Calculated properties

formula  symmetry  method  K<sub>0</sub> [GPa]
Pr2NpO4Se  R-3m  r2SCAN+U  129